Formula & Case & Theory & Remark & Adsorption energy (negative if bound) [eV] \\
\hline
(benzene)(1,3-cyclohexadiene)ruthenium adsorbed on dried amorphous SiO2, with strained, exposed Si and 1.4 free OH per nm² & intact molecule, surface coverage 0.69 nm^-2 & HSE06-D3//r2SCAN+rVV10 & the same calculation in r2SCAN+rVV10 missed its lab check; one small patch, and a learned potential made the glass; the surface is metastable, as it has a lower form & -1.18 \\